In the lab, BP (F-43m) shows a band gap of 2.0 eV (298 K). At the GW (G₀W₀@PBE) level, zinc-blende BP shows a calculated band gap of 1.94 eV. At the DFT-LDA level, AuCl4Ga in #12 shows a calculated band gap of 0.84 eV.